Simulation summary

crystal, space group, theory, result, experiment
Bi2ZrO5, Pnma, r²SCAN, dω_max/dP 2.3 cm-1/GPa; mode Grüneisen parameter γ of the highest optical phonon 0.38; elastic bulk modulus 101 GPa, -
cinnabar HgTe, -, r2SCAN+rVV10, dω_max/dP -0.8 cm-1/GPa; mode Grüneisen parameter γ of the highest optical phonon -0.13; minimum mode Grüneisen parameter for frequencies at or above 50 cm-1 -0.9; elastic bulk modulus 26 GPa, "HgTe (F-43m): bulk modulus 43.7 GPa (single crystal, 290 K, from measured single-crystal stiffnesses)"
rock-salt LuS, Fm-3m, r²SCAN, dω_max/dP 4.8 cm-1/GPa; mode Grüneisen parameter γ of the highest optical phonon 1.90; minimum mode Grüneisen parameter for frequencies at or above 50 cm-1 1.9; elastic bulk modulus 111 GPa, -
ZrSi2-type Ge2Hf, -, r²SCAN, dω_max/dP 3.8 cm-1/GPa; mode Grüneisen parameter γ of the highest optical phonon 1.89; minimum mode Grüneisen parameter for frequencies at or above 50 cm-1 1.24; elastic bulk modulus 120 GPa, -